DFT results

DFT-LDA run on ScZr2Rh2PtIn3 (Amm2), (010) face finished: work function = 4.35 eV
r2SCAN+rVV10 run on LiIn2S4 (Fd-3m), (211) surface finished: work function = 6.02 eV
r2SCAN meta-GGA run on Sc2SiBSe (P6_3/mmc), (10-12) face finished: work function = 3.51 eV
r2SCAN meta-GGA run on Y2InSi2 (P4/mbm), (110) face finished: work function = 3.54 eV
r2SCAN meta-GGA run on Mg2RhSi2 (C2/m), (10-1) face finished: work function = 4.18 eV
r2SCAN meta-GGA run on Li2MgAg (Fm-3m), (311) face finished: work function = 3.07 eV
r2SCAN meta-GGA run on CoNi2Si6 (P-3m1), (10-12) face, non-spin-polarized finished: work function = 4.91 eV
r2SCAN meta-GGA run on NiIr3 (Pm-3m), (111) face finished: work function = 5.33 eV
DFT (PBEsol) run on NbAlB4 (P6/mmm), (0001) face finished: work function = 4.83 eV
r2SCAN meta-GGA run on Ti2Ru4BeSi (I4_1/amd), (101) face finished: work function = 4.06 eV
r2SCAN meta-GGA run on RuIr2ZnGa2Ge2 (Pnna), (102) face finished: work function = 4.65 eV
DFT-LDA run on LaSn3 (lanthanum tristannide) (R-3m), (02-21) face finished: work function = 3.89 eV
r2SCAN meta-GGA run on HfGa2Al (P4/mmm), (221) surface finished: work function = 4.21 eV
r2SCAN+D3 run on Ba3C (P6_3/mcm), (11-20) face finished: work function = 2.36 eV
r2SCAN meta-GGA run on KCu2Te2 (I4/mmm), (103) surface finished: work function = 4.47 eV
r2SCAN meta-GGA run on Ca3ReN3 (Cmcm), (100) surface finished: work function = 1.85 eV
r2SCAN meta-GGA run on AlB2-type magnesium diboride (P6/mmm), (10-11) face finished: work function = 3.55 eV
r2SCAN meta-GGA run on ZrTa4N6 (P6_322), (11-20) face finished: work function = 3.71 eV
r2SCAN+rVV10 run on BaInSbF (P4/nmm), (100) face finished: work function = 3.24 eV
r2SCAN meta-GGA run on OsGaAl (P3_112), (2-1-11) face finished: work function = 4.69 eV
r2SCAN meta-GGA run on AcInBiSb (P21/m), (110) surface finished: work function = 3.64 eV
r2SCAN meta-GGA run on HfTi2Nb4Mo (R3m), (11-20) face finished: work function = 4.48 eV
r2SCAN meta-GGA run on YGa2 (P6/mmm), (10-12) face finished: work function = 3.54 eV
DFT (PBEsol) run on Hf3BeB5 (P-62m), (10-11) face finished: work function = 3.70 eV
r2SCAN+D4 run on HfCu (P4/nmm), (001) face finished: work function = 4.45 eV
r2SCAN meta-GGA run on MgNi (Pm-3m), (111) face finished: work function = 3.97 eV
r2SCAN meta-GGA run on AlTi4N5 (I4/mmm), (110) face finished: work function = 2.75 eV
r2SCAN+rVV10 run on BaGa4 (I4/mmm), (100) face finished: work function = 3.58 eV
DFT (PBEsol) run on MgPdAs (F-43m), (110) face finished: work function = 4.39 eV
r2SCAN meta-GGA run on SrGe2 (strontium digermanide) (I4_1/amd), (213) face finished: work function = 3.13 eV
r2SCAN meta-GGA run on WRe2C2 (P6_3/mmc), (10-13) face finished: work function = 4.78 eV
r2SCAN meta-GGA run on modified-fluorite ruthenium oxide, (100) face finished: work function = 5.20 eV; vs expt.: RuO2 (P42/mnm): work function 5 eV